Calculated properties

1. rhombohedral barium titanate, Y dopant on a Ba site, under the most favourable growth conditions for the dopant, Δμ_Y = -2.45 eV and Δμ_Ba = -1.69 eV relative to the elemental phases: r2SCAN with HSE06 band edges (remark: not checked against measurements) energy of formation for net charge +1 with the electron chemical potential at the VBM -2.83 eV, E_form (EF at midgap) -0.85 eV
2. gas-phase protolysis Ni(acac)2 + (CH3)3CNH2 → Ni((CH3)3CNH)(acac) + Hacac, Hacac: acetylacetone (enol), acac: acetylacetonate: collision-limit rate theory on r2SCAN-D4//ωB97X-D3(BJ) (remark: the same calculation in ωB97M-V missed its lab check on rates; no saddle was found, and the real rate may be far lower; a ground state's spin is unsure) log10 rate constant (upper bound, cm3 molecule-1 s-1, 100 °C, high-P limit) -23.4, log10 rate constant (upper bound, cm3 molecule-1 s-1, 200 °C, high-P limit) -20.4, log10 rate constant (upper bound, cm3 molecule-1 s-1, 300 °C, high-P limit) -18.4, log10 rate constant (upper bound, cm3 molecule-1 s-1, 400 °C, high-P limit) -17.0
3. rocksalt lead selenide (Fm-3m, cubic), Zn interstitial, each chemical potential set to the energy per atom of the pure element: HSE06 hybrid DFT (remark: a lower state may be missing; not checked against measurements) E_form (EF at midgap) 0.42 eV, equilibrium charge state for a mid-gap Fermi level 2 e, energy of formation for net charge +2 with the electron chemical potential at the VBM -0.30 eV
4. c-boron nitride, vacancy-assisted diffusion of substitutional Sn on B sites, path: the lowest for long-range travel, charge -2: r2SCAN meta-GGA (remark: not checked against measurements) lowest principal value of the elastic dipole difference, saddle point minus orientation-averaged ground state (positive = expansive) -9.1 eV, second-largest eigenvalue of the migration dipole tensor P_sad − ⟨Pgs⟩, ground state averaged over its orientations, positive sign for dilation -0.8 eV, max. principal value of the migration dipole tensor, transition state minus orientational average of the ground state (> 0 for expansion) 19.7 eV
5. gas-phase conversion of Ir(OH)₂F₄ to Ir(OH)₃F₃ via protonolysis by H₂O with release of HF: ωB97M-V//ωB97X-D3(BJ) (remark: this method missed its lab check on activation energies; strong spin-orbit coupling is left out) transition-state enthalpy relative to the free reactants at 298 K for the quartet pathway 130.4 kJ mol⁻¹
6. amorphous mixed oxide of indium, gallium and zinc in the atomic proportions 3:1:1, O atom (bonded to 2 In, 1 Ga and 1 Zn; 3.13 Å from the defect) at an O vacancy holding two H (charge 0; as two H on metals; the missing O was bonded to 1 In and 2 Ga; nearest metals Ga at 2.0 Å, Ga at 2.2 Å, In at 2.7 Å, In at 3.4 Å and In at 3.6 Å): r2SCAN meta-GGA (remark: such values missed their lab check; a learned potential made the glass) ¹⁷O quadrupolar coupling constant C_Q 2.60 MHz, EFG tensor asymmetry 0.58
7. Ru(0001) with hcp-site O at one-quarter-monolayer coverage in a (2×2) arrangement, band of the rock of CH3 bonded to C (the higher in wavenumber of 2 such; one mode per cell) at the reacting site after the step Pt(MeCp)Me3 → Pt(MeCp)Me2* + Me*, A_cell = 1.0 nm²: rev-vdW-DF2 (remark: such values missed their lab check in r2SCAN+rVV10; the product may have lower forms) harmonic wavenumber 1005 cm⁻¹
8. a free-standing (-111) film of 5 cation layers cut from monoclinic (P21/c) ZrO2, with 4 × (O replaced by 2 F) on each face per 44 Å² cell: r2SCAN+rVV10 (remark: not checked against measurements) Δ(E_vac − E_VBM) relative to the bare film (bulk VBM, mean of the two faces) 2.36 eV
9. non-polar orthorhombic (Pbcn) HfO2 with Ca on 3.12% of the cation sites and W on 3.12% of the cation sites, stress-free, one quasi-random Hf30CaWO64 cell: r2SCAN+rVV10 mean Bader charge on Ca atoms 1.59 e, mean Bader charge on Hf atoms 2.74 e, mean Bader charge on W atoms 3.17 e, mean Bader charge on O atoms -1.36 e
10. short-circuited VN(001)/PbTiO₃(001)/VN(001) heterostructure with PbTiO₃ in the tetragonal P4mm phase, 16 cation planes thick, ending in TiO2 below and PbO above, rock-salt VN strained to fit the film, abrupt single-domain model, polarized toward the top interface, at the interface that the polarization points away from: r2SCAN+rVV10 (remark: not checked against measurements; the electrode is strained by up to 5.3%) area-normalised count of contacts from film oxygen to electrode vanadium 13.3 per nm², closest O(film)···V(electrode) contact 1.96 angstrom, interatomic distance averaged over O(film)···V(electrode) contacts 1.96 angstrom, area-normalised count of contacts from film titanium to electrode nitrogen 6.6 per nm², closest Ti(film)···N(electrode) contact 2.25 angstrom, interatomic distance averaged over Ti(film)···N(electrode) contacts 2.25 angstrom
11. tetragonal zirconium silicate (I4₁/amd, tetragonal), oxygen–silicon divacancy, charge -3, spin 1/2, about Cs symmetry, nucleus: Zr with 7 O at 2.00 to 2.36 Å, 3.71 Å from the atom with the most spin: r2SCAN on HSE06 geometries (remark: hardly checked against measurements for such a metal; much of the isotropic part may be the PAW potential's error; the isotropic part is numerically unsure by about 3 MHz; the orbital term is left out, and may be large; the isotropic part lacks core polarization; in a test radical the isotropic part was over 25% off the all-electron value) isotropic ⁹¹Zr HFCC -23.2 MHz
12. monoclinic IGZO (P2/m, monoclinic), complex formed by a Ga antisite on the Zn site and a Li dopant on a Zn site, Ga and Zn ordered in rows, charge +1, spin 1/2, about C1 symmetry, nucleus: Li with 4 O at 1.92 to 2.03 Å, part of the defect, 2.01 Å from the atom with the most spin: DD-PBE0 on HSE06 geometries isotropic hyperfine constant a(⁷Li) -3.16 MHz, axial component b of the ⁷Li hyperfine tensor (A∥ = A_iso + 2b) 2.63 MHz, ⁷Li quadrupole coupling constant (QCC) -0.14 MHz, spin-up minus spin-down electron count in the atom's Voronoi cell -0.004 electrons
13. Si vacancy near the interface in a ZrO₂/SiO₂/Si(001) stack, in Si, 7.2 Å from interface 1 (upper Si(001) face in contact with SiO₂), site coordinated by 4 Si: r2SCAN meta-GGA (remark: one site in one model; a nearby site is lower; a lower state of another sort isn't counted; the defect moves or rebonds away from this site; the same calculation in HSE06 missed its lab check) effective correlation energy U_eff at charge state 0 0.26 eV
14. free-standing (001) slab of polar orthorhombic (Pca21) Hf₀.₅Zr₀.₅O₂ with 6 cation layers, polar axis c, Hf and Zr in alternate planes, 1×2 cell, with 2 × (OH⁻ added on the positive face and H⁺ added on the negative face), doped with 1 La for Hf and 1 F for O per 53 Å² cell, dopants in the middle layers: r2SCAN on r2SCAN+rVV10 geometries (remark: not checked against measurements; includes a lasting rearrangement of the host; includes a rearrangement of a face) E_sol(La), hexagonal La₂O₃ and HF consumed, monoclinic HfO₂ and H₂O released -0.822 eV per La
15. C (Fd-3m), interstitial Li, neutral, 1 unpaired electron, 1e20 defects/cm³: r2SCAN + T-matrix and Boltzmann transport (remark: this method missed its lab check; leaves out scattering by the defect's spin or reorientation) κ_lat(200 K) 2220 W m⁻¹ K⁻¹, κ_lat(400 K) 699 W m⁻¹ K⁻¹, κ_lat(600 K) 514 W m⁻¹ K⁻¹
16. amorphous mixed oxide of indium, gallium and zinc in the atomic proportions 1:2:1, Ga atom (bonded to 4 O; 2.75 Å from the defect) at interstitial H (charge -1; as H on metal; nearest metals Ga at 1.6 Å, Zn at 2.6 Å, Ga at 2.8 Å, Zn at 2.9 Å and In at 3.0 Å): HSE06 on r2SCAN geometries (remark: such values missed their lab check; a learned potential made the glass; usually not the lowest form at this charge; includes a lasting rearrangement of the glass; the sign means little, as η is near 1) ⁷¹Ga quadrupole coupling constant (C_Q) 20.0 MHz